non-crystalline InGaZnO$_4$ formed by cooling at 3 kelvin per picosecond, Ga atom (bonded to 4 O; 3.45 Å from the defect) at interstitial H (charge +1; as a hydroxyl; nearest metals Zn at 2.4 Å, Zn at 2.5 Å, In at 2.7 Å, Ga at 2.7 Å and Zn at 2.8 Å); r²SCAN (remark: not checked against measurements; a learned potential made the glass; includes a lasting rearrangement of the glass; without the cell's charged background, about 0.2 eV higher per unit of positive charge; with the core hole its sign may differ); Ga 1s XPS binding energy shift (initial-state approximation) referenced to the mean of all Ga sites in the defect-free film -0.11 eV; initial-state Ga 1s core-level binding energy shift relative to the same atom in the defect-free structure -0.05 eV